## HfTaSe4, Cl substituting for Se (next to 1 Hf and 2 Ta) in a sheet, 4.17% Cl
DFT-PBE results
WF: 5.1 eV

## CoMn(11-20) surface [P-6m2], 8.5 Å thick
DFT-PBEsol results
remark: doubtful
WF: 4.5 eV

## HfSi4Ti(001) surface [P2/c], 12.1 Å thick
DFT-PBE results
WF: 4.8 eV

## As3Bi2Br3In2, neutral Br vacancy (site 3 of 3) in a sheet, 20-atom simulation cell
DFT-r2SCAN results
remark: doubtful
WF: 4.6 eV

## WMo5 [P2/m], (100) surface, 10.8 Å film
DFT-PBEsol results
WF: 4.1 eV

## IrRu(10-10) surface [P-3m1], 4.7 Å thick
DFT-PBE results
WF: 4.9 eV

## HfS2Te, substitutional Cl impurity at the Te site in a sheet, doped with 25% chlorine
RPBE results
remark: doubtful
WF: 5.1 eV

## NiAs-type CuSn(10-10) surface, 10.6 Å thick
DFT (LDA) results
WF: 4.6 eV

## As2Fe(100) surface [Pnnm], 13.1 Å thick
DFT-PBEsol results
remark: doubtful
WF: 4.8 eV

## Ge2Th, (001) slab, thickness ≈ 10 Å, Sc substituted for the outermost Th
HSEsol results
remark: doubtful: this k-mesh is coarse for a metal
WF: 4.0 eV

## GaN, (001) slab, thickness ≈ 8 Å, Ti substituted for the outermost Ga
RPBE results
WF: 2.2 eV

## B2 AgSc(110) surface, 9.6 Å thick
DFT-PBEsol results
WF: 3.7 eV

## Ag(001) surface, 8.3 Å thick
DFT (LDA) results
WF: 4.6 eV
observed: work function 4.64 eV (fcc, single crystal, (001) face)

## HfTe8W(100) surface [P422], 6.5 Å thick
DFT-PBE results
WF: 4.6 eV

## hcp Zr(11-20) surface, 8.1 Å thick
DFT-PBE results
WF: 3.1 eV
observed: Zr (α, P63/mmc): work function 4.05 eV

## Si2Zr(001) surface [Fddd], 4.5 Å thick
DFT-PBEsol results
WF: 3.7 eV
observed: Si2Zr (Cmcm): work function 3.9 eV

## TiSiGe [F222], (110) surface, 4.2 Å film
DFT-PBE results
remark: doubtful
WF: 3.6 eV

## Mo2W(001) surface [I4/mmm], 4.7 Å thick
DFT-PBEsol results
WF: 4.2 eV

## orthorhombic YMnO3 [Pnma], (100) surface, 11.2 Å film
DFT-PBEsol results
WF: 4.0 eV

## MnP-type NiSi(001) surface [Pnma], 8.3 Å thick
DFT-PBEsol results
WF: 4.5 eV
observed: NiSi (Pnma): work function 4.82 eV

## PdPt, (101) slab, around 14 Å thick, {111} surface in the parent cubic setting, substitutional Ru on the outermost Pt sites
DFT-PBEsol results
WF: 5.3 eV

## P3Sn(10-11) surface [R-3m], 10.9 Å thick
DFT-r2SCAN results
WF: 4.5 eV

## Ge2Si4W3(010) surface [C2/m], 4.6 Å thick
RPBE results
WF: 4.5 eV

## Bi2Se3, substitutional Sb impurity at the Se site (3-fold site) in a sheet, doped with 16.7% antimony
DFT-PBEsol results
remark: doubtful
WF: 5.2 eV